Simulation summary

## Ca-Co-In-Sn compound Ca3CoIn3Sn2 (space group No. 189), Mg on the Sn site (MgSn), 1/6 substitution
r²SCAN results
substitution energy E_sub: 0.98 eV

## niobium molybdenum nitride NbMoN (space group No. 156), Sn on the Nb site (SnNb), 1/9 substitution
r²SCAN results
substitution energy E_sub: 2.50 eV